{"formula": "pristine α-Al₂O₃(0001)", "case": "reaction Al(CH3COO)3* + 3 H* (on O) → Al vacancy holding 3 H + Al(CH3COO)3(g) at a top Al atom (originally bonded to 3 O), 1.37 nm² cell", "xc": "r²SCAN+rVV10", "remark": "not checked against measurements; a state may be metastable", "desorption energy of the etching product [eV]": 6.13}
{"formula": "bare r-TiO₂(110) (r = rutile)", "case": "reaction Ti(acac)4* + 4 H* (on O) → Ti vacancy holding 4 H + Ti(acac)4(g) at a top Ti atom (originally bonded to 5 O), 1.15 nm² cell", "xc": "HSE06-D3(BJ)//r²SCAN+rVV10", "remark": "not checked against measurements; a state may be metastable; crowded by its periodic images; sensitive to the slab's thickness", "desorption energy of the etching product [eV]": 3.45}
{"formula": "(011̄2) face of α-AlF₃ after addition of one AlF₃ formula unit", "case": "reaction AlH2* + F* → AlH2F(g) at the added Al atom (originally bonded to 5 F), 1.92 nm² cell", "xc": "HSE06-D3(BJ)//r²SCAN+rVV10", "remark": "not checked against measurements; a state may be metastable", "desorption energy of the etching product [eV]": 2.68}
{"formula": "a-HfO₂ surface, F surface density 6.7 nm⁻²", "case": "reaction Hf(CO)* + 4 F* → Hf vacancy + HfF4(CO)(g) at a top Hf atom (originally bonded to 5 F and 1 O), 1.19 nm² cell", "xc": "RPBE//r²SCAN+rVV10", "remark": "not checked against measurements; a state may be metastable; one patch of a glass that a learned potential made; the surface is metastable, as it has a lower form", "desorption energy of the etching product [eV]": 0.86}
{"formula": "HfF₄(100) surface", "case": "reaction Hf(acac)* + 3 F* → Hf vacancy + HfF3(acac)(g) at a top Hf atom (originally bonded to 6 F), 1.52 nm² cell", "xc": "HSE06-D3(BJ)//r²SCAN+rVV10", "remark": "not checked against measurements", "desorption energy of the etching product [eV]": 4.16}
{"formula": "(100)-oriented β-ZrF₄ surface", "case": "reaction ZrH3* + F* → Zr vacancy + ZrH3F(g) at a top Zr atom (originally bonded to 6 F), 1.54 nm² cell", "xc": "HSE06-D3(BJ)//r²SCAN+rVV10", "remark": "not checked against measurements", "desorption energy of the etching product [eV]": 3.60}
{"formula": "ZnF₂(110) surface", "case": "reaction Zn(OCH3)* + F* → Zn vacancy + ZnF(OCH3)(g) at a top Zn atom (originally bonded to 5 F), 1.65 nm² cell", "xc": "HSE06-D3(BJ)//r²SCAN+rVV10", "remark": "not checked against measurements", "desorption energy of the etching product [eV]": 3.91}
{"formula": "bare wurtzite ZnO(10-10)", "case": "reaction Zn(CF3COO)2* + 2 H* (on O) → Zn vacancy holding 2 H + Zn(CF3COO)2(g) at a top Zn atom (originally bonded to 3 O), 1.34 nm² cell", "xc": "RPBE//r²SCAN+rVV10", "remark": "not checked against measurements; a state may be metastable", "desorption energy of the etching product [eV]": 1.84}
{"formula": "clean (010)-oriented β-Ga₂O₃ slab", "case": "reaction Ga(CH3COO)3* + 3 H* (on O) → Ga vacancy holding 3 H + Ga(CH3COO)3(g) at a top Ga atom (originally bonded to 3 O), 1.37 nm² cell", "xc": "rev-vdW-DF2//r²SCAN+rVV10", "remark": "not checked against measurements; a state may be metastable; the surface is metastable, as it has a lower form", "desorption energy of the etching product [eV]": 4.30}
{"formula": "GaF₃(011̄2) carrying one additional GaF₃ formula unit", "case": "reaction Ga(hfac)2* + F* → GaF(hfac)2(g) at the added Ga atom (originally bonded to 6 F), 2.01 nm² cell", "xc": "ωB97M-V//r²SCAN+rVV10", "remark": "not checked against measurements", "desorption energy of the etching product [eV]": 3.06}
{"formula": "CoCl₂(101̄4) carrying one additional CoCl₂ formula unit", "case": "reaction Co(CH3)* + Cl* → CoCl(CH3)(g) at the added Co atom (originally bonded to 4 Cl), 1.49 nm² cell", "xc": "r²SCAN+rVV10", "remark": "not checked against measurements; another spin state is close in energy", "desorption energy of the etching product [eV]": 1.56}
{"formula": "β-ZrF₄(100) with one extra ZrF₄ unit", "case": "reaction Zr(C2H5)3* + F* → ZrF(C2H5)3(g) at the added Zr atom (originally bonded to 6 F), 1.54 nm² cell", "xc": "r²SCAN+rVV10", "remark": "not checked against measurements", "desorption energy of the etching product [eV]": 1.91}
{"formula": "clean In₂O₃(111) slab with the bixbyite structure", "case": "reaction InCl3(NH3)* + 3 H* (on O) → In vacancy holding 3 H + InCl3(NH3)(g) at a top In atom (originally bonded to 5 O), 1.78 nm² cell", "xc": "RPBE//r²SCAN+rVV10", "remark": "not checked against measurements; a state may be metastable; the last uptake includes an O atom's return to its site", "desorption energy of the etching product [eV]": 1.13}
{"formula": "fluorinated (1̄11) facet of m-ZrO₂ carrying 18.0 F per square nanometre", "case": "reaction Zr(NH3)2* + 4 F* → Zr vacancy + ZrF4(NH3)2(g) at a top Zr atom (originally bonded to already come out onto the surface, 6.4 Å from its site, and has 6 F), in a rebuilt form of the surface, 1.33 nm² cell", "xc": "r²SCAN+rVV10", "remark": "not checked against measurements; includes a rearrangement of the surface; the surface has many rebuilt forms, and lower ones may exist; the surface is metastable, as it has a lower form", "desorption energy of the etching product [eV]": 3.51}
{"formula": "CaF₂(111) surface", "case": "reaction CaCl* + F* → Ca vacancy + CaFCl(g) at a top Ca atom (originally bonded to 7 F), 1.52 nm² cell", "xc": "HSE06-D3(BJ)//r²SCAN+rVV10", "remark": "not checked against measurements", "desorption energy of the etching product [eV]": 6.46}
{"formula": "fivefold-coordinated site on ScF₃(100)", "case": "reaction ScCl2* + F* → Sc vacancy + ScFCl2(g) at a top Sc atom (originally bonded to 5 F), 1.62 nm² cell", "xc": "r²SCAN+rVV10", "remark": "not checked against measurements; a state may be metastable; the vacancy's form may be peculiar to r2SCAN+rVV10", "desorption energy of the etching product [eV]": 5.30}